compound; system; theory; remark; result
adsorbed rhenium cluster of 5 atoms on single-layer MoSe2; lowest flat-lying form; r2SCAN+rVV10; -; "shortest Re-Re distance within the cluster 2.22 Å; shortest distance to a surface Se atom 2.40 Å; net Bader charge on the cluster 0.76 e; net Hirshfeld spin moment on the cluster 1.3 μB; adhesion energy against the free cluster frozen in this shape (positive if bound) 4.34 eV"
quartz-type GeO2; interstitial Si atom; DD-RSH-CAM; "a lower state may be missing; the host's gap may be too wide; the guest may have taken a host atom's site; this method missed its lab check"; transition level above valence band (+4/+2) 3.08 eV